compound, space group, system, method, energy difference ΔE with respect to the unstrained lattice [meV/atom], mean in-plane stress (negative in compression) [GPa]
hcp platinum, P6_3/mmc, "(0001) in-plane biaxial strain of +4.5%, no out-of-plane cell relaxation", MACE-MPA-0 (machine-learned potential), 86.98, 17.22